Calculated properties

1. gas-phase reaction SbH2(NHMe) → SbH + MeNH2: ωB97M-V//PBE0-D3(BJ) (remark: not checked against measurements; the products need a change of spin) enthalpy of activation at 298 K (one step) 183.0 kJ mol⁻¹, ΔG‡ (298 K, 1 bar), one step 183 kJ mol⁻¹, ΔG‡ (500 K, 1 bar), one step 183 kJ mol⁻¹, ΔG‡ (700 K, 1 bar), one step 184 kJ mol⁻¹
2. P-4m2 Si3Ge doped with 1.5×10²¹ cm⁻³ Sb (4.17% of the Si sites), ordered alloy, periodic array of neutral dopants, site beside 2 Si and 2 Ge, at the undoped r2SCAN lattice, a competing form, moved to the site beside 4 Si, site symmetry -42m: r²SCAN (remark: not checked against measurements) energy relative to the preferred form with site symmetry mm2 0.11 eV, average Sb nearest-neighbor distance 2.565 angstrom, shift of Sb away from its nominal lattice site 0.00 angstrom
3. clean monoclinic HfO2(-111) surface, surface Hf atom (bonded to 6 O, and to F of the adsorbate; 1.1 Å below the adsorbate-free surface's top heavy atom) beside intact adsorbed CF4, surface concentration Γ = 0.76 nm⁻²: PBEsol ΔSCF on r²SCAN+rVV10 geometries (remark: its lab check passed, but had no case like this; less sure for a transition metal in a compound) XPS chemical shift of Hf 4f7/2 from the substrate component 0.29 eV
4. CH3CH2CH2CH_ads → CH3CH2CH2C_ads + H_ads on silicon-terminated tetragonal WSi2(112): rev-vdW-DF2 (remark: this method missed its lab check) transition-state energy relative to the adsorbed reactant 0.71 eV
5. Mo((CH3)3CN)2(N(CH3)2)2 adsorbed on Mo(110) precovered with 24.0 B per nm², 1.75 nm² surface supercell: rev-vdW-DF2 (remark: the search may have missed a lower arrangement of the layer) shortest Mo-B distance (adsorbate Mo, surface B) 2.68 angstrom, shortest N-B distance (adsorbate N, surface B) 1.52 angstrom, intramolecular C–C bond length of the adsorbed species 1.54 angstrom, maximum Mo–N bond distance in the adsorbate 2.39 angstrom, maximum C–N bond distance in the adsorbate 1.49 angstrom
6. In-Ga-Zn oxide (amorphous, 2:3:1 metal atomic ratio), In atom (with a share of the trapped electrons; neighbours O at 2.13, 2.21, 2.22 and 2.42 Å; nearest metal Ga at 2.69 Å; 2.03 Å from the defect) at an O vacancy (charge 0; the missing O was bonded to 1 In, 1 Ga and 1 Zn; nearest metals Ga at 1.4 Å, Zn at 2.0 Å, In at 2.0 Å, In at 3.3 Å and Zn at 3.4 Å): r²SCAN (remark: not checked against measurements; a learned potential made the glass; with the core hole its sign may differ) initial-state contribution to the In 1s binding energy shift from the average over In atoms in the defect-free film 0.20 eV, In 1s binding energy shift without final-state effects, relative to the same atom in the absence of the defect -0.03 eV
7. a free-standing (-101) film of 8 cation layers cut from monoclinic (P21/c) Hf0.5Zr0.5O2, Hf and Zr in alternate planes, bare: HSE06 on r²SCAN+rVV10 geometries (remark: this method missed its lab check; the k-mesh can miss a band edge) mean bulk-based ionization potential (IP) of the top and bottom surfaces 7.37 eV
8. gaseous RuO3F, name: fluorotrioxoruthenium: CCSD(T)//ωB97X-D3(BJ) (remark: not checked against measurements) vertical electron affinity EA_v 2.74 eV, adiabatic electron affinity (EA_a) 3.35 eV
9. polar Pca2₁ phase of HfO2 with 3.12 cat.% Ni and compensating vacancies on 1.56% of O sites, zero stress, one Hf31NiO63 SQS supercell, coherent switching, oxygen moving across the cation planes, Pbcm pathway: r²SCAN (remark: the same calculation in r2SCAN+rVV10 missed its lab check; real films switch at far lower fields) E_c,int from the path's maximum slope, forward direction 17.9 MV/cm, intrinsic E_c from the steepest slope of the path (backward) 17.9 MV/cm
10. single Hf atom on freestanding monolayer 1H-WSe2 with a V_W defect, adsorbed from below: r²SCAN+rVV10 q_Bader(Hf) 1.86 e, Hirshfeld moment on Hf 0.19 μ_B, total magnetization 2 μ_B, minimum Hf–Se separation 2.61 angstrom, minimum Hf–W separation 3.30 angstrom
11. electron-impact ion-pair formation from gas-phase Co(CO)3 producing Co(CO)2⁻ and CO⁺: CCSD(T)//ωB97X-D3(BJ) (remark: not checked against measurements; some of this molecule's thresholds have a large triples correction; spin-contaminated; a ground state's spin is unsure) thermochemical threshold at 0 K 14.60 eV
12. H-covered Si(001)-2×1, reaction Ga(CH3)3(g) + H* → Ga(CH3)2* + CH4(g) (exchange with a surface group; the two bonds swap partners) at a surface Si atom, 2.36 nm² cell: r²SCAN+rVV10 (remark: its k-points omit Γ, so the gap may be too wide) slab LUMO energy relative to vacuum after the reaction step (any gaseous product removed) -3.27 eV
13. gas-phase reaction AlMe2(NHEt) → AlMe2 + NHEt: ωB97M(2)//PBE0-D3(BJ) (remark: not checked against measurements) bond dissociation enthalpy at 298 K 432.0 kJ mol⁻¹
14. amorphous In-Ga-Zn oxide (In:Ga:Zn = 2:2:1), O atom (bonded to 2 Ga and 1 Zn; 3.50 Å from the defect) at interstitial H (charge -1; as a hydroxyl; nearest metals Zn at 2.5 Å, In at 2.7 Å, In at 2.8 Å, Ga at 2.9 Å and Zn at 2.9 Å): HSE06 on r²SCAN geometries (remark: such values missed their lab check; a learned potential made the glass; it may ionize in a larger cell; metals trap two of the electrons, and in HSE06 such forms are almost never as stable as charge +1; includes a lasting rearrangement of the glass) ¹⁷O quadrupole coupling C_Q (eQV_zz/h) 4.13 MHz
15. 4H-silicon carbide in P63mc, O at an interstitial site (O_i), 4H polytype, charge -2, C3v symmetry, atom: the defect's O, with 4 Si as neighbours: HSE06 at r²SCAN's lattice (remark: further local modes may be missing) Einstein frequency along the stiffest axis (all other atoms fixed) 668 cm-1
16. α-cristobalite SiO2(101) with 2.4 OSiMe3 and 2.4 OH per nm², N atom (in a molecule with no bond to the surface; bonded to 2 C; accepting an H bond from O) of intact adsorbed pyridine, coverage 0.61 per nm²: r²SCAN on r²SCAN+rVV10 geometries (remark: one of several forms of this termination) ground-state Bader charge of N -1.32 e, N Bader charge (core-hole state, incl. hole charge) -1.18 e, gain in QTAIM electron population of the adsorbate due to the core hole (exaggerates the charge transfer) 0.12
17. second transition state in the aqueous cleavage of the Zn-O bond of Zn(OH)(H2O)2-OSn(OH)3 (a cluster model of an oxide of In, Ga, Zn or Sn, such as IGZO or ITO) by F⁻, 3 further explicit waters, etchant at 1 mol/L, a path on which the metal first binds the new group; at this point: Zn-O breaks: ωB97M-V/SMD//B3LYP-D4 WBI(Zn–O_leaving) 0.04, IAO charge on the central Zn atom 1.58 e, intrinsic atomic orbital (IAO) charge of the departing oxygen -0.93 e
18. amorphous TiO2 with 4.1 OH per nm², reaction [C4H10O3P]H* + Hf(NMe2)4 → [C4H10O3P]Hf(NMe2)3* + HNMe2 (Hf(NMe2)4 = tetrakis(dimethylamido)hafnium) at a full inhibitor layer of butylphosphonic acid (bound by BuPO3H2 + OH* → PC4H10O3* + H2O; 3.4 per nm²), less one molecule per cell,, 1.46 nm² cell, gas at 10 Pa: transition-state theory on r²SCAN+rVV10 (remark: not checked against measurements; an upper limit; one patch of a glass that a learned potential made; the reference layer relaxed to a lower form; with estimated vibrations) log10(net TOF / s⁻¹) at 150 °C, without competing reactions 4.1, log10(net TOF / s⁻¹) at 250 °C, without competing reactions 4.1, log10(net TOF / s⁻¹) at 350 °C, without competing reactions 4.0
19. CF3C(O)CC(O)CF2O adsorbed on the Cu(111) surface: RPBE//rev-vdW-DF2 (remark: the same calculation in rev-vdW-DF2 missed its lab check) energy of formation from H2O(g), CH4(g), HF(g) and H2(g) 13.46 eV
20. the aqueous equilibrium [SiO2(OH)2]²⁻ + C3H4O4 ⇌ [Si(C3H2O4)(OH)4]²⁻, ligand, in any protonation state: malonate: ωB97M-V/SMD//B3LYP-D4 with no outer waters (remark: not checked against measurements, and ωB97M-V/SMD's mean absolute error on binding constants is 8.1 log units) log10(K_eq) at T = 25 °C 20.5, standard-state reaction Gibbs free energy (25 °C) -117.0 kJ mol⁻¹
21. non-crystalline Al2O3 with 7.2 surface OH groups per square nanometer, reaction O-H* + MoCl5 → O-MoCl4* + HCl at a full inhibitor layer of butyl(dimethylamino)dimethylsilane (bound by SiMe2(nBu)(NMe2) + H* → SiC6H15* + C2H7N; 2.7 per nm²), less one molecule per cell,, 1.11 nm² surface unit cell: r²SCAN+rVV10 (remark: not checked against measurements; one patch of a glass that a learned potential made; the reference layer relaxed to a lower form; the separated products may be too high; the slab has a lower form) E(separated products) − E(separated reactants) -0.62 eV
22. amorphous In-Ga-Zn oxide (In:Ga:Zn = 10:1:1), Ga atom (neighbours O at 1.81, 1.85, 1.85 and 1.92 Å; nearest metal Zn at 2.75 Å; 3.08 Å from the defect) at interstitial H (charge 0; as H on metal; nearest metals Zn at 1.8 Å, In at 2.4 Å, Ga at 2.7 Å, In at 3.0 Å and Ga at 3.1 Å): HSE06 on r²SCAN geometries (remark: a learned potential made the glass; this method's Ga and In couplings were 30 to 70% too small in two measured radicals; the isotropic part lacks core polarization; this form is never the stable one in HSE06) isotropic average Tr(A)/3 of the ⁶⁹Ga hyperfine tensor -31.7 MHz, smallest-magnitude ⁶⁹Ga A-tensor principal value -30.5 MHz, intermediate-magnitude principal value of the ⁶⁹Ga hyperfine tensor -31.9 MHz, largest-magnitude principal value of the ⁶⁹Ga hyperfine tensor -32.6 MHz
23. zircon-type hafnium orthosilicate, migration of the Cu interstitial, path: the lowest for long-range travel along one line, charge +2: r²SCAN (remark: the supercell may bias an open shell's anisotropy; not checked against measurements) migration energy E_m at ΔV/V_0 = -1.5% (hydrostatic) 0.340 eV, migration energy E_m at ΔV/V_0 = +1.5% (hydrostatic) 0.309 eV, migration energy at -2% biaxial strain in the (001) plane 0.380 eV, migration energy at +2% biaxial strain in the (001) plane 0.273 eV, activation energy for migration in the most favorable orientation, uniaxially stressed along [100] to -1% strain 0.359 eV, activation energy for migration in the most favorable orientation, uniaxially stressed along [100] to +1% strain 0.333 eV
24. amorphous In-Ga-Zn oxide (In:Ga:Zn = 4:2:3), O atom (neighbours Ga at 1.91 Å (which has 4 O), Zn at 2.03 Å (4 O), In at 2.11 Å (4 O), In at 2.22 Å (5 O); 2.43 Å from the defect) at an O vacancy (charge +2; the missing O was bonded to 2 In, 1 Ga and 1 Zn; nearest metals In at 2.0 Å, Zn at 2.3 Å, Ga at 2.3 Å, In at 2.7 Å and In at 3.4 Å): HSE06 on r²SCAN geometries (remark: such values missed their lab check; a learned potential made the glass; the structure isn't a minimum in HSE06; the sign means little, as η is near 1) ¹⁷O quadrupole coupling C_Q (eQV_zz/h) -1.60 MHz, EFG tensor asymmetry 0.92
25. In-Ga-Zn oxide (amorphous, 3:1:1 metal atomic ratio), O atom (bonded to 1 In and 2 Ga; 2.60 Å from the defect) at an O vacancy holding one H (charge -1; as H on metal; the missing O was bonded to 3 In and 1 Ga; nearest metals Ga at 1.4 Å, In at 2.0 Å, In at 2.5 Å, In at 3.6 Å and Ga at 3.9 Å): r²SCAN (remark: such values missed their lab check; a learned potential made the glass; metals trap two of the electrons, and in HSE06 such forms are almost never as stable as charge +1) ¹⁷O quadrupole coupling C_Q (eQV_zz/h) 6.19 MHz, EFG tensor asymmetry 0.41
26. aqueous NCS⁻, singlet; ligand, in any protonation state: thiocyanate: ωB97M-V/SMD//B3LYP-D4 with 12 explicit outer waters mean total intrinsic atomic orbital (IAO) charge of the outer-shell waters -0.21 e
27. VCl(H2O)5²⁺ (aq), spin-1 octahedral complex: B3LYP-D4/C-PCM with 12 explicit outer waters ⟨d(V–Cl)⟩ 2.383 angstrom, average V–O_w bond distance 2.029 angstrom, no. of H-bonds donated to outer H₂O 9, number of H-bonds accepted from outer-shell waters 2
28. Al(N(CH3)2)Cl2 adsorbed on Al/Ir-terminated IrAl(110): r²SCAN+rVV10//rev-vdW-DF2 (remark: the same calculation in rev-vdW-DF2 missed its lab check) chemisorption or physisorption energy (negative if bound) -2.82 eV, formation energy relative to Al(s), CH4(g), NH3(g), HCl(g) and H2(g) -3.20 eV
29. amorphous-phase InGaZnO4, O atom (bonded to 3 Ga; 3.59 Å from the defect) at interstitial H (charge +1; as a hydroxyl; nearest metals Zn at 2.2 Å, In at 2.6 Å, Ga at 2.7 Å, In at 2.8 Å and Ga at 2.9 Å): r²SCAN (remark: not checked against measurements; a learned potential made the glass; without the cell's charged background, about 0.2 eV higher per unit of positive charge; with the core hole its sign may differ) initial-state contribution to the O 1s binding energy shift from the average over O atoms in the defect-free film 0.75 eV, O 1s binding energy shift without final-state effects, relative to the same atom in the absence of the defect 0.01 eV
30. Cu_i in amorphous InGaZnO4, averaged over the lowest-energy site in each cell: HSE06 on r²SCAN geometries (remark: not checked against measurements; a learned potential made the glass) (2+/+) defect level above the top of the valence band 2.11 eV
31. first transition state in the aqueous cleavage of the Si-N bond of SiF2-NH in the ring SiF2NH(SiH2NH)2 (a cluster model of silicon nitride) by HF2⁻, 3 further explicit waters, etchant at 1 mol/L, associative path; at this point: Si-F forms and H transfer: B3LYP-D4/C-PCM length of the Si–N bond to the leaving group 1.716 angstrom, imaginary frequency magnitude 125 cm-1, Si-F distance (forming bond) 2.415 angstrom, angle between the forming bond and the leaving-group bond 76 °
32. β-phase Si3N4(0001) with surface group densities of 6.0 nm⁻² (NH2) and 6.0 nm⁻² (NH), reaction N-H* + SiMe3Cl → N-SiMe2Cl* + CH4 (first ligand exchange), surface cell area 1.50 nm²: r²SCAN+rVV10 interatomic distance of the newly created Si-N bond in the reaction product 1.70 angstrom